Calculated properties

rev-vdW-DF2//r2SCAN+rVV10 gives trimethylgallium adsorbed on a full inhibitor layer of butanethiol (bound by BuSH → C4H9S* + ½ H2; 5.6 per nm²) on clean TiN(100) (surface cell area 1.78 nm²) (remark: not checked against measurements; its electronic state is in doubt; the reference layer relaxed to a lower form) an energy of molecular adsorption, with negative values meaning bound of -0.32 eV.

transition-state theory on rev-vdW-DF2//r2SCAN+rVV10 predicts that H2 adsorbed on a full inhibitor layer of 1,3-dimethylimidazol-2-ylidene (bound by IMe → C5H7N2* + ½ H2; 3.4 per nm²) on bare tungsten(110) (surface cell area 1.48 nm²) (remark: r2SCAN+rVV10 missed its lab check on layers' densities and losses) has a log10 of the first-order rate constant for molecular desorption in s⁻¹ at 150 °C of 12.6, a log10 of the first-order rate constant for molecular desorption in s⁻¹ at 250 °C of 12.6, a log10 of the first-order rate constant for molecular desorption in s⁻¹ at 350 °C of 12.5 and a log10 of the first-order rate constant for molecular desorption in s⁻¹ at 450 °C of 12.4.

rev-vdW-DF2//r2SCAN+rVV10 gives octylphosphonic acid adsorbed on a-HfO2 with an OH site density of 6.7 sites/nm² (surface cell area 2.39 nm²) (remark: not checked against measurements; one patch of a glass that a learned potential made) an energy of molecular adsorption, with negative values meaning bound of -2.06 eV.

transition-state theory on r2SCAN+rVV10 gives tetrakis(dimethylamido)hafnium adsorbed on a full inhibitor layer of (dimethylamino)dimethyl(octyl)silane (bound by SiMe2(nOct)(NMe2) + H* → SiC10H23* + C2H7N; 2.8 per nm²) on a-SiO2 with an OH site density of 4.1 sites/nm² (surface cell area 1.45 nm², p = 10 Pa) (remark: not checked against measurements; one patch of a glass that a learned potential made; the slab has a lower form; with estimated vibrations) a log10 of the fractional coverage of physisorbed or chemisorbed intact molecules in equilibrium with the gas at 250 °C, not counting reactions of -6.2.